layered boron nitride-type BN (0001) covered by Co (0001) was studied in r2SCAN+rVV10, where its separation between the metal and substrate slabs equals 3.20 Å. P-3m1 CaZn2As2(10-11) on Pnma BaBr2(101) was studied in r2SCAN+rVV10 with HSE06 band edges, where its valence band offset (CaZn$_2$As$_2$ relative to BaBr$_2$) equals 3.47 eV and its conduction band offset (CaZn$_2$As$_2$ relative to BaBr$_2$) equals -0.51 eV.